Computed values

Calculations on the Σ3 (112)[1-10] symmetric tilt grain boundary in fcc Au with r2SCAN yield a shortest Au-Au contact of 2.81 angstrom.